Calculated properties

TASK run on regular Si-Si bond with added H near the interface of SiO2 on Si(001), a-SiO2 side of interface 2, d = 0.2 Å (remark: one site in one model; shallow levels aren't counted; the passivant doesn't stay bonded at the defect; the defect moves or rebonds away from this site) finished: stable charge with the Fermi level at the VBM of Si = 1 e, stable charge with the Fermi level at the CBM of Si = -1 e
hybrid DFT (HSE06) run on interface between Si4O5N2 and Si(001), Si dangling bond (backed by three Si, a centre of the Pb family) near the interface, located in Si, interface 1 at a distance of 0.9 Å (remark: one site in one model; shallow levels aren't counted) finished: stable charge with the Fermi level at the VBM of Si = 0.00 e, stable charge with the Fermi level at the CBM of Si = -1 e
TASK run on dangling bond of Si3≡Si• type near the Si(001)/Al2O3 interface, at a depth of 0.9 Å in Si, measured from interface 1 between its upper (001) face and Al2O3 (remark: one site in one model; shallow levels aren't counted) finished: stable charge with the Fermi level at the VBM of Si = 0.00 e, stable charge with the Fermi level at the CBM of Si = -1 e
HISS run on N vacancy with added 2 F near the interface of Si3N4 on Si(001), located in Si, interface 1 at a distance of 0.1 Å (remark: one site in one model; shallow levels aren't counted) finished: stable charge with the Fermi level at the VBM of Si = 1 e, stable charge with the Fermi level at the CBM of Si = 0.00 e
TASK run on threefold-coordinated Si atom bonded to two Si and one O, close to the interface of HfO2/SiO2 on Si(001), depth 0.5 Å in the Si, lower (001) face against SiO2, interface 4 (remark: one site in one model; shallow levels aren't counted) finished: stable charge with the Fermi level at the VBM of Si = 0.00 e, stable charge with the Fermi level at the CBM of Si = -1 e
hybrid DFT (HSE06) run on Si DB with Si_2O backbonding near the HfO2/Si(001) interface, depth 0.6 Å in the Si, lower (001) face against HfO2, interface 2 (remark: one site in one model; shallow levels aren't counted) finished: stable charge with the Fermi level at the VBM of Si = 1 e, stable charge with the Fermi level at the CBM of Si = -1 e
HISS run on threefold-coordinated Si atom bonded to two Si and one O, close to the interface of Hf0.5Zr0.5O2/SiO2 on Si(001), depth 0.5 Å in the Si, lower (001) face against SiO2, interface 4 (remark: one site in one model; shallow levels aren't counted) finished: stable charge with the Fermi level at the VBM of Si = 1 e, stable charge with the Fermi level at the CBM of Si = 0.00 e